Simulation summary

PBEsol gives Pb2SSe in P4/mmm (-1% uniaxial strain along [001]) a mean strain normal to the load axis of 0.093 %.

PBE gives ordered Hg0.5Zn0.5Se0.5Te0.5 in R3m (uniaxial strain ∥ [0001]: -1%) a mean strain normal to the load axis of 0.271 %.

PBEsol gives ordered Sn0.1Si0.4Ge0.5 in R3m (uniaxial strain ∥ [0001]: +0.8%) a mean strain normal to the load axis of -0.164 %.

PBEsol predicts that ordered Sc0.5In0.5N in R-3m (uniaxial strain ∥ [0001]: -4.5%) has a mean strain normal to the load axis of 1.039 %.

PBE predicts that SrBiFeMnO6 in R3 (uniaxial strain ∥ [0001]: -1.5%) has a mean strain normal to the load axis of 0.337 %.

PBEsol gives Ti3W2Al11 in P4mm (uniaxial strain ∥ [110]: -2.4%) a mean strain normal to the load axis of 0.391 %.

PBE gives In2GaN2As in P3m1 (uniaxial strain ∥ [0001]: -1%) a mean strain normal to the load axis of 0.286 %.

PBEsol predicts that MgCu2SnTe4 in I-4 (uniaxial strain ∥ [001]: -1.5%) has a mean strain normal to the load axis of 0.592 %.

PBE predicts that LaNiLi in P-62m (-1.2% uniaxial strain along [0001]) has a mean strain normal to the load axis of 0.500 %.

PBE predicts that SrPbTi2O6 in P4/mmm (uniaxial strain ∥ [001]: -3%) has a mean strain normal to the load axis of 0.850 %.

LDA gives TiNiCu in I4mm (uniaxial strain ∥ [110]: -1%) a mean strain normal to the load axis of 0.229 %.

PBE predicts that Si2CGe in R3m (uniaxial strain ∥ [0001]: -3%) has a mean strain normal to the load axis of 1.508 %.

PBEsol predicts that EuNb2O6 in P4/mmm (uniaxial strain ∥ [001]: +2%) has a mean strain normal to the load axis of -0.547 %.

PBEsol gives wurtzite cadmium(II) selenide (uniaxial strain ∥ [0001]: +3%) a mean strain normal to the load axis of -0.931 %.

r²SCAN+D3(BJ) gives HfSSe in R3m (uniaxial strain ∥ [1-100]: -1.2%) a mean strain normal to the load axis of 0.284 %.

PBEsol predicts that Sr2N (distrontium nitride) in R-3m (uniaxial strain ∥ [0001]: +1%) has a mean strain normal to the load axis of -0.041 %.

PBE predicts that CePbGa2O6 in R32 (uniaxial strain ∥ [0001]: -2.25%) has a mean strain normal to the load axis of 0.492 %.

PBEsol predicts that ordered CuIn0.5Ga0.5O2 in P-3m1 (uniaxial strain ∥ [1-100]: +1.2%) has a mean strain normal to the load axis of -0.315 %.

PBEsol predicts that 4H-carborundum (uniaxial strain ∥ [1-100]: +0.8%) has a mean strain normal to the load axis of -0.121 %.

PBEsol gives BaCuF4 in Cmc21 (-1% uniaxial strain along [100]) (remark: doubtful) a mean strain normal to the load axis of 0.350 %.

PBEsol predicts that quartz (silicon(IV) oxide) in P3221 (uniaxial strain ∥ [0001]: +2.4%) has a mean strain normal to the load axis of -0.068 %.

PBEsol predicts that CoPd in P-6m2 (-2.4% uniaxial strain along [11-20]) has a mean strain normal to the load axis of 0.730 %.

PBEsol gives TiHfCN in P4/mmm (+1.6% uniaxial strain along [001]) a mean strain normal to the load axis of -0.271 %.

PBEsol gives ordered In0.5Al0.5Sb in P-4m2 (uniaxial strain ∥ [001]: +2.4%) a mean strain normal to the load axis of -0.793 %.

PBEsol gives 2H-aluminum monophosphide (uniaxial strain ∥ [1-100]: +2%) a mean strain normal to the load axis of -0.515 %.

PBE gives ordered Ga0.5Al0.5Bi in P-4m2 (uniaxial strain ∥ [001]: +1%) a mean strain normal to the load axis of -0.334 %.

PBE predicts that Ruddlesden–Popper Sr3Ti2O7 in I4/mmm (uniaxial strain ∥ [110]: -0.8%) has a mean strain normal to the load axis of 0.195 %.

PBEsol gives Ru2RhPt in P3m1 (uniaxial strain ∥ [1-100]: -2.4%) a mean strain normal to the load axis of 0.693 %.

PBEsol gives rhombohedral perovskite lanthanum orthochromite (uniaxial strain ∥ [0001]: +1.5%) a mean strain normal to the load axis of -0.433 %.

PBEsol gives ordered W0.5Mo0.5O3 in P4cc (uniaxial strain ∥ [001]: -0.75%) a mean strain normal to the load axis of 0.119 %.

PBEsol predicts that Co2NiAg in P3m1 (uniaxial strain ∥ [0001]: +1%) has a mean strain normal to the load axis of -0.210 %.

PBEsol gives CdCoO2 in P-4m2 (-1% uniaxial strain along [110]) a mean strain normal to the load axis of 0.474 %.